First-principles data

a zero-bias MIM junction of FE ZrO₂(111) (Pca2_1) with Ru(0001) on both sides (6 cation planes thick, hcp Ru strained to fit the film, abrupt single-domain model, polarization counted from cubic fluorite, with 1/2 F added for each outermost cation at its top interface, polarized away from the top interface, at the interface that the polarization points away from) was studied in r2SCAN+rVV10 (remark: not checked against measurements), where its interfacial O–Ru contact density (O in the film, Ru in the electrode) equals 13.1 per nm², its length of the shortest contact between oxygen in the film and ruthenium in the electrode equals 2.04 angstrom, its mean interfacial bond length between film O and electrode Ru equals 2.11 angstrom, its interfacial F–Ru contact density (F in the film, Ru in the electrode) equals 2.2 per nm², its length of the shortest contact between fluorine in the film and ruthenium in the electrode equals 2.42 angstrom and its mean interfacial bond length between film F and electrode Ru equals 2.42 angstrom.